Simulation summary

wurtzite SiGe (P63mc), -3.6% uniaxial strain along [0001], other dimensions held by PBE -> mean distance to the closest neighbouring atom 2.386 Å, minimum distance from Si to its nearest neighbors 2.386 Å, distance from silicon to the furthest atom in its first coordination sphere 2.405 Å
ordered Ta0.5Nb0.5MoCo6 (#187), under biaxial strain of +1% in the (0001) plane, other dimensions fixed by PBE -> mean distance to the closest neighbouring atom 2.507 Å, minimum distance from Ta to its nearest neighbors 2.592 Å, distance from tantalum to the furthest atom in its first coordination sphere 2.593 Å
MoS2, free-standing 2D crystal, +0.8% in-plane uniaxial strain perpendicular to the shortest lattice vector by PBE -> mean distance to the closest neighbouring atom 2.413 Å, vertical distance between the top and bottom atoms 3.121 Å, minimum distance from Mo to its nearest neighbors 2.413 Å, distance from molybdenum to the furthest atom in its first coordination sphere 2.420 Å, lateral strain ε_lat (in-plane) -0.193 %
CuScO2 (#160), using the CuGaO2 cell parameters by PBEsol -> mean distance to the closest neighbouring atom 1.938 Å, average Sc-site bond length (4 nearest neighbors) 1.981 Å
CoAl (Pmm2), -2.25% uniaxial strain along [001], other dimensions held by PBE -> mean distance to the closest neighbouring atom 2.401 Å, minimum distance from Al to its nearest neighbors 2.357 Å, distance from aluminum to the furthest atom in its first coordination sphere 3.064 Å
Ba2Mn2Sb2O (#194), using the Ba2Mn2Bi2O cell parameters by PBEsol -> mean distance to the closest neighbouring atom 2.553 Å, average Sb-site bond length (3 nearest neighbors) 2.823 Å
Mn3Fe3GaBi (#187), -3% axial strain along [0001] at fixed cross-section by PBE -> mean distance to the closest neighbouring atom 2.506 Å, minimum distance from Ga to its nearest neighbors 2.645 Å, distance from gallium to the furthest atom in its first coordination sphere 2.723 Å
ZrSnS3Se (#156), using the TiSnS3Se cell parameters by rev-vdW-DF2 -> mean distance to the closest neighbouring atom 2.571 Å, average Zr-site bond length (6 nearest neighbors) 2.604 Å
SnCdS2 (#187), using the SnHgS2 cell parameters by rev-vdW-DF2 -> mean distance to the closest neighbouring atom 2.559 Å, average Cd-site bond length (3 nearest neighbors) 2.420 Å
ZrSnSe4, free-standing 2D crystal, in-plane strain: +1.6%, biaxial by LDA -> mean distance to the closest neighbouring atom 2.680 Å, vertical distance between the top and bottom atoms 3.127 Å, minimum distance from Sn to its nearest neighbors 2.692 Å, distance from tin to the furthest atom in its first coordination sphere 2.776 Å
Na6ZnSn2 (C2/m), +3.6% biaxial strain in the (010) plane, other dimensions held by PBEsol -> mean distance to the closest neighbouring atom 3.022 Å, minimum distance from Zn to its nearest neighbors 2.593 Å, distance from zinc to the furthest atom in its first coordination sphere 2.593 Å
GeBi2Sb2Te7 (#164), under biaxial strain of +3% in the (0001) plane, other dimensions fixed by rev-vdW-DF2 -> mean distance to the closest neighbouring atom 3.101 Å, minimum distance from Ge to its nearest neighbors 3.072 Å, distance from germanium to the furthest atom in its first coordination sphere 3.072 Å
alpha-quartz SiO2 (#154), under biaxial strain of -4.5% in the (0001) plane, other dimensions fixed by PBEsol -> mean distance to the closest neighbouring atom 1.618 Å, minimum distance from O to its nearest neighbors 1.618 Å, distance from oxygen to the furthest atom in its first coordination sphere 1.625 Å
ThLa (#221), using the ThDy cell parameters by PBEsol -> mean distance to the closest neighbouring atom 3.376 Å, average La-site bond length (8 nearest neighbors) 3.376 Å
Hf2N2O (Cm), +2.25% shear strain between [010] and [100] by PBEsol -> mean distance to the closest neighbouring atom 2.095 Å, minimum distance from Hf to its nearest neighbors 2.031 Å, distance from hafnium to the furthest atom in its first coordination sphere 2.664 Å
AuHgPbAs2 (#8), using the AuHgPbP2 cell parameters by PBEsol -> mean distance to the closest neighbouring atom 2.589 Å, average As-site bond length (first coordination sphere) 2.457 Å